First-principles data

SOGGA predicts that In₇GaSb₅As₃ in P3m1 has a V/N of 31.1 Å³/atom.

PBEsol gives MgAt₂ in I-42d an elastic-constant Debye temperature TD of 80.18 K.